## Li-Ca-Ru-Ga compound LiCaRuGa3 (R3m, no. 160), +0.75% biaxial strain parallel to (0001)
PBEsol results
volume: 17.4 Å³/atom

## hafnium molybdenum titanium nitride HfMo2TiN2 (Pm, no. 6)
HSE06 results
volume: 12.5 Å³/atom

## Ge2Si (P-3m1, no. 164), -1.5% biaxial strain parallel to (0001)
r2SCAN results
volume: 21.3 Å³/atom

## calcium hafnate (CaHfO3) (Cmcm, no. 63)
PBEsol results
volume: 12.3 Å³/atom

## La2NbAsO8 (I-4m2, no. 119)
HSE06 results
volume: 15.7 Å³/atom

## ScBrI2 (P21/m)
PET-OMat-S (machine-learned potential) results
remark: doubtful: it relaxed to a cell whose proportions differ from the given one's by over 8%
volume: 49.2 Å³/atom

## CdY2PbO6 (R3)
LDA results
volume: 13.7 Å³/atom

## Ni-Ag-Cu compound NiAg2Cu3 (P2/m, no. 10)
PBEsol results
volume: 13.0 Å³/atom

## double perovskite Cs2NaYI6
PBEsol results
volume: 44.1 Å³/atom

## lithium aluminum gallium iodide Li2AlGaI8 (C2, no. 5), [001] axis strained uniaxially by -1.5%
SevenNet-l3i5 (machine-learned potential) results
volume: 44.2 Å³/atom

## rubidium platinum selenide RbPt2Se3 (R-3m, no. 166)
PET-OMat-S (machine-learned potential) results
volume: 28.3 Å³/atom

## RbNaCdSnS4 (I-4)
PET-OMAD-S (machine-learned potential) results
volume: 27.1 Å³/atom

## Ag2HgSiTe4 (Pmn2_1, no. 31)
r2SCAN results
volume: 31.6 Å³/atom

## LaSc3N4 (P4/mmm)
r²SCAN-L results
volume: 13.4 Å³/atom

## BeCd3S2Se2 (R3m, no. 160), +0.5% biaxial strain parallel to (10-10)
r2SCAN results
volume: 24.2 Å³/atom

## V-Ru-Pd compound V6RuPd (Pm-3, no. 200)
SevenNet-0 (machine-learned potential) results
volume: 13.8 Å³/atom